DFT results

BP (F-43m) at 3.12% Be occupancy of the B site (1.3×10²¹ Be atoms per cm³), periodic array of neutral dopants, at the undoped r2SCAN lattice, no spin-orbit coupling
functional: TASK on r2SCAN geometries
remark: not checked against measurements
E_V − E_F: 0.387 eV
depth of E_F below the CB edge: 1.799 eV

one Si atom on free-standing graphene with a single C vacancy whose 3 rim atoms are replaced by N
functional: RPBE-D3(0) on r2SCAN+rVV10 geometries
remark: barely checked against measurements
energy required to remove the atom from its most stable site to the free-atom state: 6.03 eV
energy of the most stable site referenced to the pristine-sheet adatom: -5.60 eV